HSE06 run on YCuBi2 (P4/nmm) finished: theoretical bandgap energy = 0.00 eV
r2SCAN run on ReOF2, neutral Re vacancy (V_{Re}) in a sheet, 32 atoms/cell finished: theoretical largest eigenvalue gap in the neighborhood of the Fermi level = 0.317 eV
r2SCAN+D3(BJ) run on SnI2O6F2 (P21), neutral I vacancy (V_{I}) (site 2 of 2), 44-atom supercell, referenced to the pure elements (remark: doubtful) finished: energy of formation = 4.14 eV
SevenNet-0+D3(BJ) (machine-learned potential) run on CdHgTe2 (Pm), Ga-on-Hg substitution (Ga_{Hg}) (site 1 of 3), 1 of 6 replaced finished: substitution energy E_sub = -0.31 eV
r2SCAN+rVV10 run on Bi2InSb3Te9 (P3m1), neutral F at an interstitial site (F_{i}), 45-atom supercell, referenced to the pure elements finished: energy of formation = -2.42 eV
PBEsol run on Cu3AgCd2Ge2S4Se4 (C2) finished: ΔE_mix vs. Fmm2 Cu2CdGeS2Se2 and Fmm2 Ag2CdGeS2Se2 = 3.726 meV atom⁻¹
r2SCAN+rVV10 run on Li7TaO6 (R3), Fe-on-Li substitution (Fe_{Li}) (site 1 of 3), 1 of 28 replaced finished: total magnetization of the cell = 3 μB, maximum atom-resolved spin moment = 3.088 μB
r2SCAN+rVV10 run on Si (C2/m), (100) surface, 12.0 Å film, hydrogen-capped finished: theoretical bandgap energy = 1.21 eV [experiment: bulk Si (cubic, Fd-3m): band gap 1.11 eV]